formula, space group, theory, long-time d-shell moment in the paramagnet (maximum over sites) [μ_B], maximum instantaneous local moment of a d shell [μ_B]
Mn4C, Pm-3m, PBEsol+DMFT, 3.796, 3.916